Simulation summary

compound & case & method & remark & ¹⁷O NMR quadrupolar coupling parameter C_Q [MHz] \\
\hline
amorphous InGaZnO4 & O atom (bonded to 2 In and 1 Ga; 3.92 Å from the defect) at an O vacancy holding two H (charge +2; as one H on metal and a hydroxyl; the missing O was bonded to 2 In, 1 Ga and 1 Zn; nearest metals Ga at 2.0 Å, In at 2.2 Å, Zn at 2.5 Å, In at 2.5 Å and Zn at 3.2 Å) & HSE06 on r2SCAN geometries & such values missed their lab check; a learned potential made the glass & 4.29 \\